DFT results

When MnSn2Br6 [C2/m] is calculated with r²SCAN+U+rVV10, the largest sphere-integrated spin magnetisation is 4.53 Bohr magnetons. When La4PtAg3 [Pmm2] is calculated with r2SCAN, the mean atomic volume is 27.9 Å^3/atom.